Q: What does DFT (r2SCAN) give for tetragonal Hf4Fe4Ge7 in I4/mmm, no. 139?
A: The E_form is -0.43 eV per atom.

Q: What does DFT (r2SCAN) give for orthorhombic Y5Ir2Te2 in Cmce, no. 64?
A: The E_form is -1.19 eV per atom.